First-principles data

formula	space group	system	theory	remark	result
rhombohedral perovskite CuLaO3	-	(11-20)-oriented surface, top layer 2 O, then O	DFT (r2SCAN)	-	surface energy 1.2 J/m^2
AgSbSe2F6	C2/c	(100) surface, ending in AgF2 over F and, on the other side, ending in Se over F	DFT (r2SCAN)	-	mean specific surface energy 0.10 J/m^2; average tensile surface stress (τ_11 + τ_22)/2 0.1 N/m
BaSeO3 (barium selenite)	P2_1/m	(001)-oriented surface, top layer O, then Se	DFT (r2SCAN)	-	surface energy 0.3 J/m^2
wurtzite aluminum nitride	P6_3mc	Ti at an interstitial site (Ti_i)	hybrid DFT (HSE06)	-	0–0 transition energy for electron capture starting from charge state +3 3.40 eV; lattice relaxation energy for electron capture by the +3 charge state 0.85 eV; luminescence band maximum for radiative capture of an electron by the defect with charge +3 2.55 eV; full width at half maximum of the emission band at 300 K for electron capture at charge +3 0.67 eV
KCu4AsS4	P21	As on Cu's site, site 2a at 0.42 0.12 0.87	r²SCAN with HSE06 band edges	further charges may be stable	N_unpaired (q = +2) 0.00; N_unpaired (q = 0) 0.00; N_unpaired (q = -1) 1; N_unpaired (q = -2) 0.00
CaMgNi4	F-43m	(100) surface, ending in Ca over 2 Ni and, on the other side, ending in 2 Ni over Mg	DFT (r2SCAN)	-	mean specific surface energy 1.54 J/m^2; average tensile surface stress (τ_11 + τ_22)/2 2.3 N/m
HfSbSe4	C2/m	-	r²SCAN+rVV10	-	repeat distance per layer in the bulk 6.19 Å; shortest distance between atoms in adjacent layers 3.66 Å
bismuth magnesium oxide Bi2Mg4O9	P-3c1	Bi-on-Mg antisite defect (BiMg), Wyckoff position 4d (1/3, 2/3, 0.02)	r²SCAN with HSE06 band edges	further charges may be stable	N_unpaired (q = +3) 0.00; N_unpaired (q = +2) 1; N_unpaired (q = +1) 0.00
c-indium sesquioxide	-	W dopant on an In site (WIn), 24d: 0.28, 0, 0.25	DD-RSH-CAM	-	spectral width of the emission at T = 300 K (h⁺ capture, initial q = +2) 0.71 eV
Mo2YSbO9	C2/c	N dopant on an O site (NO), 8f (0.19, 0.41, 0.92), growth conditions giving the lowest defect formation energy	r²SCAN with HSE06 band edges	-	E_f(q = +1, E_F = E_VBM) 2.46 eV; E_f(q = 0, E_F = E_VBM) 3.17 eV; E_f(q = -1, E_F = E_VBM) 4.86 eV
BaCr2P4O14	P-1	(010)-oriented surface, top layer half a plane of Ba, then O, from the bulk band edges	r²SCAN+U	-	VBM depth below vacuum 6.3 eV
strontium indium oxide Sr2In2O5	C2/m	H at an interstitial site (H_i)	DD-RSH-CAM	-	donor level (0/+) above E_v 4.15 eV; donor level (0/+) below E_c 0.02 eV
Hf3GeO8	P-43m	O vacancy, site 4e at 0.7 0.7 0.7	r²SCAN with HSE06 band edges	further charges may be stable	transition level (0/2+) above E_v 2.81 eV; transition level (0/2+) below E_c 3.30 eV
MnNiO2F2	P2/c	(010)-oriented surface, top layer 2 F, then Ni	r²SCAN+U	-	local magnetic moment of the topmost Ni atoms 1.65 μ_B; local magnetic moment of the topmost Mn atoms 2.55 μ_B
ordered In0.25Al0.75As	P-43m	Al interstitial (Al_i), growth conditions most conducive to defect formation	r²SCAN with HSE06 band edges	further charges may be stable	E_f(q = +3, E_F = E_VBM) 0.36 eV; E_f(q = +2, E_F = E_VBM) 1.31 eV; E_f(q = +1, E_F = E_VBM) 2.40 eV; E_f(q = 0, E_F = E_VBM) 4.48 eV
intermetallic Y2Ni3PdGa4	P-4m2	(001)-oriented surface, top layer Y, then Ni and, on the other side, top layer Ga, then NiPd	DFT (r2SCAN)	-	mean specific surface energy 1.57 J/m^2; average tensile surface stress (τ_11 + τ_22)/2 1.2 N/m
Y2MoO12Se3	P-1	Y-on-Mo antisite defect (YMo), growth conditions most conducive to defect formation	r²SCAN with HSE06 band edges	further charges may be stable	formation energy with the Fermi level at midgap 5.01 eV
α-quartz germanium oxide	-	Ca diffusing interstitially, q=+2	hybrid DFT (HSE06)	-	E_mig along [0 0 1] 0.32 eV
AlCuTeS	Cc	(110)-oriented surface, top layer Cu, then Te and Cu, from the bulk band edges	hybrid DFT (HSE06)	-	VBM depth below vacuum 5.6 eV
Sc2Hf3N4	P-3m1	(10-10) surface, ending in ScHfN over HfN2	DFT (r2SCAN)	-	outward shift δz of outer Sc atoms with respect to mid-slab -0.20 Å; outward shift δz of outer Hf atoms with respect to mid-slab -0.15 Å; outward shift δz of outer N atoms with respect to mid-slab -0.26 Å
InS (indium monosulfide)	R3m	Br dopant on a S site (BrS), at (0, 0, 0.29) on Wyckoff site 3a, growth optimized to form this defect	r²SCAN+rVV10 with HSE06 band edges	-	E_f(q = +1, E_F = E_VBM) -0.28 eV; E_f(q = 0, E_F = E_VBM) 1.34 eV; E_f(q = -1, E_F = E_VBM) 3.01 eV
Ru2Zn3Sn2	Pnma	(101) surface, ending in Sn over Zn and Zn	DFT (r2SCAN)	-	vacuum work function 4.4 eV
Al3Ir2NiHf2Sc	Amm2	(011)-oriented surface, top layer Ir, then Sc	DFT (r2SCAN)	-	vacuum work function 3.7 eV
Bi14Mo5O36	C2	Bi vacancy, site 4c at 0.24 0.0 0.81, in the growth that favours it most	r²SCAN with HSE06 band edges	further charges may be stable	E_f(q = +1, E_F = E_VBM) 1.53 eV; E_f(q = 0, E_F = E_VBM) 3.14 eV; E_f(q = -1, E_F = E_VBM) 4.88 eV; E_f(q = -3, E_F = E_VBM) 7.78 eV
CdCu2GeTe3S	Cm	S vacancy (VS), growth conditions most conducive to defect formation	r²SCAN+rVV10 with HSE06 band edges	further charges may be stable	formation energy with the Fermi level at midgap 1.56 eV
VS2H	P2_1/m	-	hybrid DFT (HSE06)	-	calculated monolayer bandgap E_g 1.75 eV
C19H20O	Cmc2_1	-	r²SCAN+rVV10	-	formation energy relative to the convex hull 128 meV atom⁻¹; E_coh 5.00 eV/atom; crystal density 1.23 g/cm3
magnesium zirconium carbide MgZr4C3	R-3m	(01-12)-oriented surface, top layer Zr, then C, Zr and MgC	DFT (r2SCAN)	-	direction-averaged surface stress (tensile positive) 1.0 N/m
CaMgSi (calcium magnesium silicide)	Pnma	(001)-oriented surface, top layer Ca, then Si	DFT (r2SCAN)	-	calculated band gap energy at the crystal face 0.16 eV
Bi2O6S	C2/c	(110)-oriented surface, top layer Bi, then Bi and 5 O	DFT (r2SCAN)	-	calculated band gap energy at the crystal face 3.34 eV
α-aluminium oxide	-	Si-Mg pair (SiAl–MgAl)	hybrid DFT (HSE06)	some electrons of Mg_Al–Si_Al(-4) may be the host's own	net spin moment at charge -4 0 μ_B
monoclinic HfO2	P21/c	Sc on Hf's site next to Ta on Hf's site	hybrid DFT (HSE06)	-	binding energy E_b (Sc_Hf⁰ + Ta_Hf⁺ → (Sc_Hf-Ta_Hf)⁺, energy cost of separating the pair) 0.09 eV; binding energy E_b (Sc_Hf⁻ + Ta_Hf⁺ → (Sc_Hf-Ta_Hf)⁰, energy cost of separating the pair) 0.28 eV; binding energy E_b (Sc_Hf⁻ + Ta_Hf⁰ → (Sc_Hf-Ta_Hf)⁻, energy cost of separating the pair) 0.05 eV; binding energy E_b (Sc_Hf⁻ + Ta_Hf⁻ → (Sc_Hf-Ta_Hf)²⁻, energy cost of separating the pair) -0.16 eV